Simulation summary

At the PET-MAD-S 1.6+D3(BJ) (machine-learned potential) level, In2Al3GaN6 (Pm) shows a polycrystalline longitudinal sound velocity of 7.630 km s⁻¹, a vt (polycrystal) of 4.255 km s⁻¹ and a ΘD (elastic) of 615.9 K.
At the HSE06 level, ordered Hf₀.₅Ti₀.₅Ir₂Ga (Cmmm) shows a polycrystalline longitudinal sound velocity of 5.080 km s⁻¹, a vt (polycrystal) of 2.749 km s⁻¹ and a ΘD (elastic) of 371.4 K.
According to PBEsol, Ga5P2As2Sb (C2) has a polycrystalline longitudinal sound velocity of 5.075 km s⁻¹, a vt (polycrystal) of 2.958 km s⁻¹ and a ΘD (elastic) of 345.6 K.
According to PBEsol, La₃Cu₂Sn₂ (Immm) has a polycrystalline longitudinal sound velocity of 3.600 km s⁻¹, a vt (polycrystal) of 1.790 km s⁻¹ and a ΘD (elastic) of 200.8 K.